monoclinic CuAlTe₂ in Pm, under 2 GPa | r2SCAN+D3(BJ) (remark: without LO-TO splitting) | highest optical phonon frequency at Γ: 361 cm⁻¹
NbMo4 in R-3m | HSE (remark: without LO-TO splitting) | highest optical phonon frequency at Γ: 253 cm⁻¹
tetragonal YSc₂InN in P4/mmm, under uniaxial strain of +1.5% in the [110] direction, other dimensions fixed | GGA-PBEsol (remark: without LO-TO splitting) | highest optical phonon frequency at Γ: 480 cm⁻¹
tetragonal Cs₅CuO₂Te in P4/mmm, under 1.5 GPa | r²SCAN (remark: without LO-TO splitting) | highest optical phonon frequency at Γ: 634 cm⁻¹
monoclinic AgBO₂ in C2/c | rVV10 (remark: without LO-TO splitting) | highest optical phonon frequency at Γ: 1171 cm⁻¹
triclinic CsMgBeBr₅ in P1, in the unit cell of CsMgBeCl₅ | GGA-PBEsol (remark: without LO-TO splitting) | highest optical phonon frequency at Γ: 557 cm⁻¹
MgLuScIn in F-43m | SG4 (remark: without LO-TO splitting) | highest optical phonon frequency at Γ: 242 cm⁻¹
rhombohedral In₂Al₂PAs₃ in R3m, +1.12% [1-100]/[11-20] shear strain | HSE (remark: without LO-TO splitting) | highest optical phonon frequency at Γ: 375 cm⁻¹
tetragonal Zr₂CO in P4/mmm | MACE-MPA-0 (machine-learned potential) (remark: without LO-TO splitting) | highest optical phonon frequency at Γ: 395 cm⁻¹
orthorhombic Mn₂FeSn₃ in Cmmm | GGA-PBEsol (remark: without LO-TO splitting) | highest optical phonon frequency at Γ: 280 cm⁻¹
hexagonal TaAuCu in P-6m2 | HSE (remark: without LO-TO splitting) | highest optical phonon frequency at Γ: 217 cm⁻¹
CsRb2NbSe3Te in Cm, +3% uniaxial strain along [010] | r²SCAN (remark: without LO-TO splitting) | highest optical phonon frequency at Γ: 318 cm⁻¹
orthorhombic ordered Si₀.₅Ge₀.₁₂₅Sn₀.₃₇₅ in Pmm2, under 0.5 GPa | PET-OMAD-S (machine-learned potential) (remark: without LO-TO splitting) | highest optical phonon frequency at Γ: 438 cm⁻¹
Y6MoO12 in R-3, +3% uniaxial strain along [11-20] | GGA-PBEsol (remark: without LO-TO splitting) | highest optical phonon frequency at Γ: 749 cm⁻¹
rhombohedral In₂Al₅P₃Bi₄ in R3m | r²SCAN (remark: without LO-TO splitting) | highest optical phonon frequency at Γ: 420 cm⁻¹
monoclinic CaGaH₅ in P2₁, (001) biaxial strain, ε_∥ = +3%, ε_⊥ = 0 | GGA-PBEsol (remark: without LO-TO splitting) | highest optical phonon frequency at Γ: 1876 cm⁻¹